First-principles data

Crystal; Space group; Functional; Effective mass of electrons at an angle of 2° to [101] [m_e]; me* along b [m_e]; Effective mass of electrons at an angle of 5° to [101̄] [m_e]
Rb₃CeAc₂O₆; C2/m; r2SCAN+U; 0.54; 0.57; 0.59